DFT results

With HSE, we obtain for monoclinic AuAgCl4 (P2_1/c, no. 14) a calculated Eg of 1.5 eV.

Calculations on tetragonal Li2NaPO4 (I-42m, no. 121) with HSE yield a calculated Eg of 7.4 eV.

Calculations on trigonal Pt9B (P-31m, no. 162) with GGA-PBE yield a calculated Eg of 0.0 eV.

Calculations on cubic HfBa2SiO6 (Fm-3m, no. 225) with PBE0 yield a calculated Eg of 6.5 eV.

Calculations on cubic AuSiP (P2_13, no. 198) with HSE yield a calculated Eg of 1.4 eV.

With HSE, we obtain for monoclinic NaFeTe2O6 (P2_1/c, no. 14) a calculated Eg of 2.8 eV.

With HSE, we obtain for monoclinic Ba2SbTe (C2/m, no. 12) a calculated Eg of 0.5 eV.

With GGA-PBE, we obtain for orthorhombic HfCs2Te3 (Imma, no. 74) (spin polarization neglected) a calculated Eg of 0.0 eV.

Calculations on trigonal InLiSe2 (P-3m1, no. 164) with HSE yield a calculated Eg of 2.0 eV. In experiments on InLiSe2 (Pna21), the band gap is 2.86 eV.

With r²SCAN, we obtain for Na4Co3O8 (P1) a calculated Eg of 0.7 eV.

With r2SCAN0, we obtain for trigonal BeMg2F6 (P312, no. 149) a calculated Eg of 11.6 eV.

With HSE, we obtain for monoclinic LaP5 (P2_1/m, no. 11) a calculated Eg of 0.5 eV.

With HSE, we obtain for orthorhombic GeH3I (Cmc2_1, no. 36) a calculated Eg of 4.5 eV.

With DD-r2SCANH, we obtain for monoclinic MgS2O7 (P2_1, no. 4) a calculated Eg of 11.0 eV.

With HSE, we obtain for Hg2TeI (Cmcm) a calculated Eg of 1.7 eV.

Calculations on trigonal MgCu2S2 (P-3m1, no. 164) with DD-r2SCANH with spin-orbit coupling yield a calculated Eg of 2.4 eV.